[AM05] intermetallic AgAl3 (#139): density of states within about 0.2 eV of the Fermi energy = 0.330 states/eV per atom, mean Fermi speed = 13.25 10⁵ m/s